DFT results

stibnite diantimony trisulfide, substitutional molybdenum impurity at the antimony site (Mo_Sb), on the 4c site with 5 S neighbours at a mean 2.70 Å
functional: DD-RSH-CAM
remark: a charge may not be stable
zero-phonon transition energy for electron capture by the q = +1 defect: 1.28 eV
lattice relaxation energy for electron capture by the +1 charge state: 0.31 eV
average phonon energy ⟨ħω⟩ for electron trapping at a defect of charge +1: 32 meV
HR factor S, lower limit (e⁻ capture, charge state +1): 9.7
classical barrier for nonradiative electron capture in the +1 charge state: 0.75 eV
E_em (radiative e⁻ capture, initial charge +1): 0.97 eV

triclinic ordered GeSe0.25S0.75 (space group P-1), substitutional nitrogen impurity at the sulfur site (N_S), an ordered alloy, on the 2i site with 3 Ge neighbours at a mean 2.44 Å
functional: HSE
remark: may be too deep; a lower state may be missing; not checked against measurements
zero-phonon transition energy for electron capture by the q = 0 defect: 1.48 eV
lattice relaxation energy for electron capture by the 0 charge state: 0.39 eV
average phonon energy ⟨ħω⟩ for electron trapping at a defect of charge 0: 37 meV
HR factor S, lower limit (e⁻ capture, charge state 0): 10.6
classical barrier for nonradiative electron capture in the 0 charge state: 0.75 eV
E_em (radiative e⁻ capture, initial charge 0): 1.09 eV

cubic ordered In0.25Al0.75P (space group P-43m), substitutional tungsten impurity at the aluminum site (W_Al), an ordered alloy
functional: DD-RSH-CAM
ZPL position for hole capture by a center of charge 0: 1.50 eV
Franck-Condon shift d_FC for capture of a hole by a center of charge 0: 0.20 eV
mean phonon energy of the q → q + 1 hole-capture transition with q = 0: 40 meV
lower-bound estimate of the Huang–Rhys parameter S for hole trapping in charge state 0: 4.9
ΔE_b (classical, nonradiative hole capture, q = 0): 2.15 eV
PL band maximum ħω_max for radiative capture of a VBM hole in charge state 0: 1.30 eV

luzonite-type Ga0.75Al0.25As, substitutional platinum impurity at the aluminum site (Pt_Al), an ordered alloy
functional: r²SCAN with HSE06 band edges
remark: a lower state may be missing
ZPL position for hole capture by a center of charge -1: 0.85 eV

zinc blende ZnS (space group F-43m), titanium interstitial (Ti_i)
functional: DD-RSH-CAM
remark: a lower state may be missing; this method missed its lab check on levels
ZPL position for hole capture by a center of charge +1: 2.60 eV
Franck-Condon shift d_FC for capture of a hole by a center of charge +1: 0.33 eV
mean phonon energy of the q → q + 1 hole-capture transition with q = +1: 36 meV
lower-bound estimate of the Huang–Rhys parameter S for hole trapping in charge state +1: 9.2
ΔE_b (classical, nonradiative hole capture, q = +1): 3.92 eV
PL band maximum ħω_max for radiative capture of a VBM hole in charge state +1: 2.27 eV

orthorhombic ordered Mg0.5Zn0.5O (space group Pmc21), substitutional palladium impurity at the magnesium site (Pd_Mg), an ordered alloy
functional: r²SCAN with HSE06 band edges
zero-phonon transition energy for electron capture by the q = +1 defect: 2.01 eV
lattice relaxation energy for electron capture by the +1 charge state: 0.78 eV
average phonon energy ⟨ħω⟩ for electron trapping at a defect of charge +1: 63 meV
HR factor S, lower limit (e⁻ capture, charge state +1): 12.3
classical barrier for nonradiative electron capture in the +1 charge state: 0.49 eV
emission linewidth at 300 K for electron capture by the +1 charge state: 0.57 eV

GeAsSe (space group Pnna), Bi on Se's site
functional: HSE
remark: not checked against measurements
ZPL position for hole capture by a center of charge -1: 1.53 eV
Franck-Condon shift d_FC for capture of a hole by a center of charge -1: 0.15 eV
mean phonon energy of the q → q + 1 hole-capture transition with q = -1: 23 meV
lower-bound estimate of the Huang–Rhys parameter S for hole trapping in charge state -1: 6.3
ΔE_b (classical, nonradiative hole capture, q = -1): 3.22 eV
PL band maximum ħω_max for radiative capture of a VBM hole in charge state -1: 1.38 eV

HfZrO4 (space group P-1), interstitial Co, an ordered alloy
functional: HSE
remark: a lower state may be missing; this method missed its lab check on levels
ZPL position for hole capture by a center of charge +1: 3.08 eV
Franck-Condon shift d_FC for capture of a hole by a center of charge +1: 1.36 eV
mean phonon energy of the q → q + 1 hole-capture transition with q = +1: 63 meV
lower-bound estimate of the Huang–Rhys parameter S for hole trapping in charge state +1: 21.6
ΔE_b (classical, nonradiative hole capture, q = +1): 0.54 eV
PL band maximum ħω_max for radiative capture of a VBM hole in charge state +1: 1.72 eV